Computed values

At the MACE-MPA-0 (machine-learned potential) level, ordered Ge₀.₇₅Si₀.₂₅O₂ (space group P2/m) shows an incompressibility of 222 GPa.

At the r²SCAN+D3(BJ) level, ThSe₂S (space group Pm) shows an incompressibility of 31 GPa.

According to r2SCAN, Ga₆PN₅ (space group P31m) has an incompressibility of 168 GPa.

According to LDA, CsK₂Cl₃ (space group C2/m) has an incompressibility of 26 GPa.

According to LDA, BaGaO₂F (space group P4/mmm) has an incompressibility of 152 GPa.

According to PBE, ordered ZrGe₀.₅Si₀.₅O₄ (space group I4̄) has an incompressibility of 211 GPa.

At the MACE-MPA-0 (machine-learned potential) level, HfTaC2 (space group P4/mmm) shows an incompressibility of 329 GPa.

At the MACE-MPA-0 (machine-learned potential) level, In2GaPAs2 (space group Imm2) shows an incompressibility of 59 GPa.

At the MACE-MPA-0 (machine-learned potential) level, Sc₂Ga₃AlN₆ (space group Cm) shows an incompressibility of 138 GPa.

According to PET-OMat-S (machine-learned potential), ZrTi3B8 (space group P6/mmm) has an incompressibility of 243 GPa.

According to PET-OMAD-S (machine-learned potential), SnSi₆C₇ (space group R3m) has an incompressibility of 198 GPa.

At the PET-OMAD-S (machine-learned potential) level, ScInGaN₃ (space group P2₁/m) shows an incompressibility of 196 GPa.

At the PET-OMat-S (machine-learned potential) level, Ge3C (space group P-6m2) shows an incompressibility of 61 GPa.

At the PBEsol level, ordered In₀.₄Ga₀.₄Al₀.₂P (space group Cm) shows an incompressibility of 77 GPa.

According to PET-OMAD-S+D3(BJ) (machine-learned potential), Zn3CdSe4 (space group P-43m) has an incompressibility of 64 GPa.

According to SevenNet-0 (machine-learned potential), InAlO₃ (space group Cm) has an incompressibility of 96 GPa.